Simulation summary

Compound  Symmetry  System  Method  Remark  Result
Cs2Cu2Cl2IBr  Amm2  -  r2SCAN  -  energy of formation -1.33 eV/atom
hcp ruthenium metal  P63/mmc  -  PBEsol  without LO-TO splitting  top optical phonon 267 cm-1
PbSn2ZnSe4  Cm  -  r2SCAN  -  hole mass (harmonic mean over directions) 0.422 m_e; highest zone-centre vibration of the computed cell 218.7 cm⁻¹
HfPd2Ag  P4/mmm  -  HSE06  -  energy of formation -0.52 eV/atom
Ba3As2P4N8O6  P-1  -2.4% uniaxial strain along [001]  r2SCAN+SOC  -  volume 13.6 Å³/atom
CsBrF2  Pnnm  -  PBEsol  -  mean electronic relative permittivity 2.380; long-wavelength refractive index (mean over directions) 1.543
NaInTiF6  P312  -  MS-B86bl  -  hole mass (harmonic mean over directions) 1.591 m_e
Rb2AuCuTe2  C2/m  -  rev-vdW-DF2  -  volume 38.5 Å³/atom
Mg3HgS4  P-43m  -  HSE06  -  theoretical smallest direct gap 2.998 eV
CdInNO  Pmc21  -  HSE06  -  volume 16.0 Å³/atom
HfRh4Zn2Si  P4/mmm  -  r2SCAN  -  resistivity from phonons at 300 K (in the basal plane) 15.34 μΩ cm; resistivity from phonons at 300 K (along c) 15.08 μΩ cm; electron-phonon coupling constant λ 0.204; electrons' mean free path at 300 K 22.00 nm
aluminium vanadate (AlVO4)  Cmcm  -  WC  doubtful: it includes the strain energy of another functional's geometry  energy of formation -2.67 eV/atom
CaAuInGa  C2/m  -  HSE12  -  volume 21.7 Å³/atom
HfIrCuIn  F-43m  -  r2SCAN  -  theoretical band gap 0.00 eV
Sc2PbSb  R-3m  -  HSE06  without LO-TO splitting  top optical phonon 234 cm-1
SrCaZnN2  I4mm  -  GLLB-SC  -  mean electron mass 0.42 m_e